First-principles data

| crystal | space group | system | functional | V/N [Å^3/atom] |
|---|---|---|---|---|
| GaB3As4 | R3m | external pressure of 10 GPa | hybrid DFT (HSE06) | 15 |
| Al4Ru5Ta | P4/mmm | - | DFT (r2SCAN) | 14 |